First-principles data

When F_O in low-density a-InGaZnO4 (4.75 g/cm³) (average over sites) is calculated with HISS (remark: a learned potential made the glass; not checked against measurements), the reaction energy of filling the O vacancy (negative if favourable) (from ½F2, charge 0 when empty and +1 when filled, Fermi level at the conduction band minimum) is -4.20 eV.